DFT results

| Compound | Symmetry | Case | Method | Remark | Result | lab value |
|---|---|---|---|---|---|---|
| PtSrNa | Pnma, no. 62 | - | DFT (PBEsol) | - | calculated density 6.74 g/cm³; D(E_F) 0.34 per eV per atom | - |
| V2O5 | C2/m | - | r2SCAN+rVV10 | - | formation energy per atom -2.45 eV atom⁻¹ | V2O5 (Pmmn): formation enthalpy -1552 kJ/mol (298 K) |
| NbOBr2 | C2 | - | rev-vdW-DF2 | - | magnetic moment 0.00 μB/atom | - |
| Zn2SrP2 | P-3m1, no. 164 | - | r2SCAN meta-GGA | - | formation energy per atom -0.84 eV atom⁻¹ | - |
| AuPt | P4/mmm, no. 123 | - | r2SCAN meta-GGA | - | intrinsic resistivity at 300 K 5.3 uOhm cm | Au0.5Pt0.5 (alloy): resistivity 43.5 μΩ cm (quenched single-phase solid solution, approximate maximum near 50% Au) |
| Hg3SbS4Cl | R3 | - | r2SCAN meta-GGA | - | r2SCAN electronic dielectric constant 6.07 | - |
| CdTcB4 | Pbam, no. 55 | - | r2SCAN meta-GGA | - | orientationally averaged coefficient of linear thermal expansion α_L at room temperature from fully quasiharmonic r²SCAN calculations 7.3 ppm/°C; r²SCAN fraction of the positive part of CTE(300 K) compensated by modes with γ_i < 0 0.0 % | - |
| YbLa3 | Pm-3m, no. 221 | - | DFT (PBEsol) | - | ω_ln 6.9 meV; λ_L (clean limit) 61 nm; clean-limit coherence length 66 nm; relative width of the superconducting gap distribution on the Fermi surface 36 %; λ × mean-squared phonon energy 53 meV²; thermodynamic critical magnetic field at 0 K 58 mT | - |
| sodalite-type Ga3Na4Ge3O12Cl | - | - | HSE06 hybrid DFT | - | theoretical minimum direct energy gap 5.46 eV | - |
| BeRbSb | P6_3/mmc, no. 194 | temperature: 300 | PET-MAD, anharmonic (SCPH), on a structure that the potential relaxed and DFT didn't | - | minimum static SCPH frequency in the supercell at room temperature with a machine-learning interatomic potential 25 1/cm; static-limit frequency of the lowest-lying mode that doubles the unit cell, from SCPH at room temperature with a machine-learned force field 25 1/cm; σ^A(300 K) from SCPH using an ML potential 0.22; vibrational contribution to the free energy at room temperature by SCPH with a machine-learned force field (MLFF) -28.0 meV per atom; lowest temperature of dynamical stability from SCPH with an MLIP 0.0 K | - |
| Bi2TeCl | R-3m, no. 166 | - | r2SCAN+rVV10 | - | formation energy per atom -0.52 eV atom⁻¹ | - |
| Zn2Ni3Ca | Cmmm, no. 65 | - | phonons alone in r2SCAN, at 300 K | - | r2SCAN electron mean free path at room temperature 13.4 nm | - |
| stannite-type HgCu2GeTe4 | - | - | HSE06 hybrid DFT | - | theoretical bandgap 0.42 eV | - |
| Zn2Be2P3 | I-4m2, no. 119 | - | r2SCAN meta-GGA | - | magnetic moment 0.00 μB/atom | - |
| Sn2Ag2Ca2Te5 | P-3m1, no. 164 | gap: HSE06, wavelength: 589, thickness: 500 | r2SCAN+rVV10 with independent particles and HSE06's gap | - | independent-particle electronic dielectric constant 13.03 | - |
| CsTlTi2O5 | Cm | - | r2SCAN meta-GGA | - | magnetic moment 0.00 μB/atom | - |
| NaSCN | R3m, no. 160 | - | HSE06 hybrid DFT | without LO-TO splitting | highest optical phonon frequency at Γ 2137 1/cm | - |
| AlGaF4 | P4/mmm, no. 123 | - | HSE06 hybrid DFT | - | theoretical bandgap 4.99 eV | - |
| VKOF4 | Pna2_1, no. 33 | - | r2SCAN meta-GGA | - | calculated density 2.80 g/cm³; ΔE vs. competing phases 18 meV per atom; atomisation energy per atom 4.74 eV atom⁻¹ | - |
| ScSrSbTe | P4/mmm, no. 123 | - | r2SCAN+rVV10 | - | formation energy per atom -1.33 eV atom⁻¹ | - |
| FeOCl-type ZrNCl | - | - | the Bethe-Salpeter equation (on r2SCAN's bands) | - | first bright exciton's total oscillator strength 0.65 per nm³; ΔE_ST 21.2 meV; f_osc (first bright exciton, optimal polarization) 1.9 per nm³; Bethe-Salpeter binding energy E_b of the first singlet exciton 0.350 eV; splitting between the lowest singlet and the lowest bright exciton 0.000 meV | - |
| BaGe2 | P6/mmm, no. 191 | - | r2SCAN meta-GGA | - | hyperbolic window width ΔE 0.00 eV; C* (CIE L*C*h) 7; lightness in CIE L*a*b* colour space 69; a* (+ red, − green) -7; b* (yellowness/blueness) -1; smallest principal value of ħω_p 2.91 eV | - |
| Ti2Cu3Li4O9 | C2/m, no. 12 | - | r2SCAN meta-GGA | - | calculated density 4.37 g/cm³; ΔE vs. competing phases 78 meV per atom; atomisation energy per atom 5.02 eV atom⁻¹ | - |
| MgCa2Si3N6 | P1, no. 1 | - | DFT (PBE) | - | formation energy per atom -1.16 eV atom⁻¹ | - |